{"formula": "W3VSe8", "sg": "P-6m2", "case": "+0.8% (10-10) biaxial strain", "xc": "PBEsol+DMFT", "largest paramagnetic-state d-shell local moment at long times [Bohr magnetons]": 0.598, "largest equal-time local magnetic moment of any d shell [Bohr magnetons]": 1.886, "ratio of the quasiparticle effective mass to the band mass": 1.543}